We ran r²SCAN on Sc4RhNi2Zn (R-3m) and found that its electronic DOS in a window of about ±0.4 eV centered on the Fermi energy is 0.613 states/eV per atom.
We ran GGA-PBEsol on YScIr (Pnma, orthorhombic) and found that its B$_{0}$ is 98 GPa.
When Ag$_{2}$SiTe$_{3}$ (Cmc2$_{1}$, orthorhombic) is calculated with r2SCAN+D3(BJ)+SOC, the CBM effective mass is 0.12 m_e.
We ran r²SCAN on the (10$\bar{1}$0) face of Ni$_{3}$Au$_{2}$CuSn$_{6}$ (P$\bar{3}$m1, trigonal) (slab thickness = 10.6 Å) and found that its electronic DOS in a window of about ±0.2 eV centered on the Fermi energy is 0.511 states/eV per atom.